crystal & space group & method & shear modulus (VRH average) [GPa] & E$_{Hill}$ [GPa] & elastic tensor component C$_{11}$ [GPa] & elastic tensor component C$_{12}$ [GPa] & elastic tensor component C$_{13}$ [GPa] & elastic tensor component C$_{33}$ [GPa] \\
\hline
ordered In$_{0.25}$Al$_{0.75}$Bi & #156 & r2SCAN meta-GGA & 21.96 & 56.09 & 73.30 & 30.05 & 20.48 & 89.41 \\